DFT results

polar Pca2₁ phase of ZrO2 with 6.25 cat.% Ca and compensating vacancies on 3.12% of O sites, (001) film with ε_xx = ε_yy = +2% in the film plane, one quasirandom Zr30Ca2O62 supercell, monodomain, index 1 for the long axis, index 3 for the polarization direction relative to fluorite | r2SCAN+rVV10 (remark: not checked against measurements; the polar phase is strongly distorted) | elastic stiffness constant C11 244 GPa | elastic stiffness constant C22 348 GPa | elastic stiffness constant C33 367 GPa | elastic stiffness constant C23 111 GPa | elastic stiffness constant C13 99 GPa | elastic stiffness constant C12 95 GPa
wurtzite ZnO with 8.33% Na on the cation sublattice compensated by V_O on 4.17% of O sites, single-domain, fully relaxed Zn44Na4O46 supercell, one special quasi-random structure | GGA-PBEsol (remark: not checked against measurements; the gap is narrow, which makes responses unsure) | elastic stiffness constant C11 159 GPa | elastic stiffness constant C12 96 GPa | elastic stiffness constant C13 85 GPa | elastic stiffness constant C33 172 GPa | elastic stiffness constant C44 30 GPa
polar orthorhombic (Pca21) ZrO2 with Mg on 6.25% of the cation sites and Nb on 12.5% of the cation sites, zero stress, single Zr26Nb4Mg2O64 SQS, single domain, axis 1 ∥ long axis, axis 3 ∥ P (fluorite reference) | HSE (remark: not checked against measurements) | elastic stiffness constant C11 276 GPa | elastic stiffness constant C22 377 GPa | elastic stiffness constant C33 376 GPa | elastic stiffness constant C23 118 GPa | elastic stiffness constant C13 68 GPa | elastic stiffness constant C12 102 GPa
polar orthorhombic (Pca21) Hf0.5Zr0.5O2 with Ga on 3.12% of the cation sites and P on 3.12% of the cation sites, zero stress, single Hf15Zr15GaPO64 SQS, single domain, axis 1 ∥ long axis, axis 3 ∥ P (fluorite reference) | r2SCAN+rVV10 (remark: not checked against measurements) | elastic stiffness constant C11 327 GPa | elastic stiffness constant C22 364 GPa | elastic stiffness constant C33 369 GPa | elastic stiffness constant C23 130 GPa | elastic stiffness constant C13 107 GPa | elastic stiffness constant C12 126 GPa
polar orthorhombic (Pca21) Hf0.5Zr0.5O2 with La on 12.5% of the cation sites and Mo on 6.25% of the cation sites, zero stress, single Hf13Zr13La4Mo2O64 SQS, single domain, axis 1 ∥ long axis, axis 3 ∥ P (fluorite reference) | HSE (remark: not checked against measurements; the polar phase is strongly distorted) | elastic stiffness constant C11 106 GPa | elastic stiffness constant C22 316 GPa | elastic stiffness constant C33 289 GPa | elastic stiffness constant C23 108 GPa | elastic stiffness constant C13 8 GPa | elastic stiffness constant C12 76 GPa
La,Y-codoped polar orthorhombic (Pca2_1) HfO2 with La on 3.12% and Y on 3.12% of the cation sites and compensating vacancies on 1.56% of the O sites, zero stress, single Hf30LaYO63 SQS, single domain, axis 1 ∥ long axis, axis 3 ∥ P (fluorite reference) | LDA (remark: not checked against measurements) | elastic stiffness constant C11 404 GPa | elastic stiffness constant C22 384 GPa | elastic stiffness constant C33 378 GPa | elastic stiffness constant C23 129 GPa | elastic stiffness constant C13 129 GPa | elastic stiffness constant C12 161 GPa
polar Pca2₁ phase of Hf0.25Zr0.75O2 with 6.25 cat.% Al and compensating vacancies on 1.56% of O sites, zero stress, single Zr23Hf7Al2O63 SQS, single domain, axis 1 ∥ long axis, axis 3 ∥ P (fluorite reference) | GGA-PBEsol (remark: not checked against measurements) | elastic stiffness constant C11 309 GPa | elastic stiffness constant C22 371 GPa | elastic stiffness constant C33 377 GPa | elastic stiffness constant C23 127 GPa | elastic stiffness constant C13 96 GPa | elastic stiffness constant C12 124 GPa
polar o-phase HfO2 (Pca2_1) doped with Sr on 3.12% of cation sites, with 1.56% of the O sites vacant for charge compensation and a further 1.56% vacant uncompensated, zero stress, single Hf31SrO62 SQS, single domain, axis 1 ∥ long axis, axis 3 ∥ P (fluorite reference) | r2SCAN+rVV10 (remark: not checked against measurements) | elastic stiffness constant C11 384 GPa | elastic stiffness constant C22 382 GPa | elastic stiffness constant C33 377 GPa | elastic stiffness constant C23 125 GPa | elastic stiffness constant C13 116 GPa | elastic stiffness constant C12 149 GPa